According to HSE06 hybrid DFT, a (110)-oriented surface of Ta3Mn (space group P4/mmm) (4.4 Å thick film) has a calculated VBM–CBM gap of 0.00 eV.

According to WC, PdZn3 (space group Pm-3m) has a calculated VBM–CBM gap of 0.00 eV.

At the DFT-LDA level, the (100) surface of MnAg3S4 (space group I-42m) (14.0 Å film) shows a calculated VBM–CBM gap of 0.00 eV.

At the HSE06 hybrid DFT level, a (11-20)-oriented surface of InSbO3 (space group R3m) (11.9 Å thick film) (remark: doubtful: the cells may differ in a second way, such as a distortion that only some of them made, so their differences needn't come from the stated change) shows a calculated VBM–CBM gap of 4.03 eV.

At the HSEsol level, a (10-10) slab of Sr2CaAg6 (~7 Å slab cut parallel to {11-20} of the hexagonal parent structure, with Au occupying the outermost Ag sites) shows a calculated VBM–CBM gap of 0.00 eV.

At the HSE06 hybrid DFT level, a (100) slab of BaIn3Bi (thickness ≈ 7 Å, Ga substituted for the outermost In) shows a calculated VBM–CBM gap of 0.00 eV.

According to HSE06 hybrid DFT, a (11-20)-oriented surface of Ni2CuAl4 (space group R3m) (6.9 Å thick film) has a calculated VBM–CBM gap of 0.00 eV.

According to r2SCAN meta-GGA, Cu3ZnAl2 (space group Imma) has a calculated VBM–CBM gap of 0.00 eV.

According to r2SCAN+D3(BJ), Bi2In2Sb2Te9 (space group Cm) has a calculated VBM–CBM gap of 0.22 eV.

According to r2SCAN meta-GGA, a (10-10)-oriented surface of NiPbF6 (space group R-3) (6.0 Å thick film) has a calculated VBM–CBM gap of 1.41 eV.

According to WC, the (11-20) surface of LiBaP (space group P63/mmc) (4.5 Å film) has a calculated VBM–CBM gap of 0.38 eV.

According to HSE06 hybrid DFT, a (100)-oriented surface of Mg2ZnN2 (space group I4/mmm) (4.7 Å thick film) has a calculated VBM–CBM gap of 0.00 eV.

At the HSE06 hybrid DFT level, a (100)-oriented surface of Ag3Sn (space group I4/mmm) (6.3 Å thick film) shows a calculated VBM–CBM gap of 0.00 eV. Measurements on bulk Ag3Sn (Pmmn) find a band gap of 0 eV (a metal, no gap).

At the BEEF-vdW level, Mo6PtGa (space group Pm-3) shows a calculated VBM–CBM gap of 0.00 eV.

According to WC, a (10-10)-oriented surface of KSrBi (space group P63/mmc) (5.1 Å thick film) has a calculated VBM–CBM gap of 0.00 eV.

At the r2SCAN+D3(BJ) level, a nanosheet of Mo2SSe2Te (space group Cm) (number of layers: 3) shows a calculated VBM–CBM gap of 0.79 eV.